Calculated properties

With r2SCAN+rVV10, we obtain for the (110) facet of Ga4SnSb2Se (I-42m) a surface energy of 0.65 J m-2.
With r2SCAN+rVV10, we obtain for the (101) facet of AgCd2GaSe4 (I-42m) a surface energy of 0.52 J m-2.
With DFT-r2SCAN, we obtain for the (210) facet of FeB-type zirconium monogermanide a surface energy of 1.21 J m-2.
With DFT-r2SCAN, we obtain for the (10-1) facet of La2B4O9 (P-1) a surface energy of 0.78 J m-2.
Calculations on the (101) facet of La2Co2O3Se2 (I4/mmm) with DFT-r2SCAN yield a surface energy of 0.77 J m-2.
With r2SCAN+rVV10, we obtain for the (20-1) facet of Cd2Pb2Sb3P (C2) (remark: perhaps lowered by a distortion) a surface energy of 0.50 J m-2.
With r2SCAN+rVV10, we obtain for the (103) facet of MgCdZn2Te4 (I-42m) a surface energy of 0.54 J m-2.
Calculations on the (221) facet of B2 TiCo with DFT-r2SCAN yield a surface energy of 2.63 J m-2.
Calculations on the (102) surface of SbSeBr (Pnma) with r2SCAN+rVV10 yield a surface energy of 0.25 J m-2.
Calculations on the (101) surface of YReFe11 (Imm2) with DFT-r2SCAN yield a surface energy of 2.21 J m-2.
With DFT-r2SCAN, we obtain for the (100) facet of Na4VO4 (P-1) a surface energy of 0.55 J m-2.
Calculations on the (103) facet of MnAl2Te4 (I-42m) with r2SCAN+rVV10 yield a surface energy of 0.53 J m-2.
With DFT-r2SCAN, we obtain for the (110) facet of CuCdP (F-43m) (remark: perhaps lowered by a distortion) a surface energy of 0.41 J m-2.
Calculations on the (001) facet of AgIn2AsTe2 (I-4m2) with r2SCAN+rVV10 yield a surface energy of 0.32 J m-2.
With DFT-r2SCAN, we obtain for the (331) facet of c-boron arsenide (remark: may be polar) a surface energy of 1.90 J m-2.
With DFT-r2SCAN, we obtain for the (131) facet of Ni5O6 (C2/m) a surface energy of 1.06 J m-2.
Calculations on the (010) facet of CrB-type niobium monoboride (Cmcm) with DFT-r2SCAN yield a surface energy of 3.46 J m-2.
With DFT-r2SCAN, we obtain for the (100) facet of BaGa2SiS6 (P1) (remark: may be polar) a surface energy of 0.55 J m-2.
Calculations on the (411) surface of Na3AsS4 (I-43m) with DFT-r2SCAN (remark: may be polar) yield a surface energy of 0.47 J m-2.
Calculations on the (21-30) surface of Cu3In (P63/mmc) with DFT-r2SCAN yield a surface energy of 1.15 J m-2.
Calculations on the (111) facet of Sc3TiO6 (Ia-3) with DFT-r2SCAN yield a surface energy of 1.08 J m-2.
Calculations on the (401) facet of P4Se5 (Pna2_1) with r2SCAN+D4 yield a surface energy of 0.15 J m-2.
Calculations on the (0001) surface of NaCaP (P-62m) with DFT-r2SCAN (remark: perhaps lowered by a distortion) yield a surface energy of 0.83 J m-2.
With DFT-r2SCAN, we obtain for the (001) surface of MoSi2-type Ti2Pd (I4/mmm) a surface energy of 1.96 J m-2.
With DFT-r2SCAN, we obtain for the (331) facet of inverse Heusler Fe2CoSi (F-43m) a surface energy of 2.46 J m-2.
With DFT-r2SCAN, we obtain for the (10-10) facet of Re2C (P6_3/mmc) a surface energy of 3.84 J m-2.
With DFT-r2SCAN, we obtain for the (010) facet of CaNiGa2 (Cmcm) (spin polarisation off) a surface energy of 0.89 J m-2.
Calculations on the (100) surface of Ca3UAs4 (I4/mmm) with r2SCAN+rVV10 yield a surface energy of 0.72 J m-2.
Calculations on the (100) facet of C20H4B2F10 (P-1) with r2SCAN+rVV10 yield a surface energy of 0.15 J m-2.
With DFT-r2SCAN, we obtain for the (012) facet of NbNiGe (Pnma) (spin polarisation off) a surface energy of 2.20 J m-2.
Calculations on the (331) surface of MgAgBi (F-43m) with r2SCAN+rVV10 yield a surface energy of 0.76 J m-2.
Calculations on the (101) facet of TmNiSn (Pnma) (spin polarisation off) with r2SCAN+rVV10 yield a surface energy of 1.43 J m-2.